HfCo2Ga5 (space group No. 139) was studied in DFT (r2SCAN), where its density of states at the Fermi level equals 0.35 per eV per atom. manganese(II) orthophosphate (space group No. 14) was studied in r2SCAN+U, where its shear modulus G equals 37.7 GPa, its elastic modulus equals 99.0 GPa, its ν equals 0.31, its ρ_calc equals 3.67 g/cm³, its bulk modulus under hydrostatic loading equals 83.5 GPa and its universal elastic anisotropy (A_U) equals 0.63. Experiment gives Mn3(PO4)2 (phase not stated) a density of 3.798 g/cm³ (X-ray cell).